Calculated properties

| compound | space group | case | theory | remark | result |
|---|---|---|---|---|---|
| MoNb7Ti4 | I4/mmm | - | HSE06 hybrid DFT | without LO-TO splitting | highest Γ-point phonon frequency 219 cm-1 |
| chalcopyrite cadmium germanium arsenide | - | +3% uniaxial strain along [110], other dimensions held | GAM | - | ΔE vs. the undeformed cell 5.429 meV atom⁻¹; longitudinal stress in uniaxial tension (+) or compression (−) 2.212 GPa |
| In3BP2Sb2 | Cm | - | PET-OMAD-S (machine-learned potential) | - | E_f 0.14 eV per atom |
| Na4H2O2BrCl | Pm | - | DFT-LDA | - | E_f -1.85 eV per atom |
| InMn | P6/mmm | -2% uniaxial strain along [11-20] | r2SCAN meta-GGA | - | density of states within about 0.2 eV of the Fermi energy 0.503 states/eV per atom; spin polarization near the Fermi level -47.54 %; maximum site-projected spin moment 3.879 Bohr magnetons; ΔE vs. the undeformed cell 3.534 meV atom⁻¹; longitudinal stress in uniaxial tension (+) or compression (−) -2.544 GPa |
| TiSi3C4 | P3m1 | +0.8% uniaxial strain along [0001] | GFN1-xTB (tight binding) | - | ΔE vs. the undeformed cell 0.662 meV atom⁻¹; longitudinal stress in uniaxial tension (+) or compression (−) 2.374 GPa |
| CdAgBi | P63mc | - | GGA-PBEsol | - | lowest optical-branch frequency at the BZ center (negative for an imaginary mode) 36.32 cm-1 |
| ScPO4 (scandium orthophosphate) | Cmmm | - | WC | - | calculated minimum direct energy gap 1.215 eV |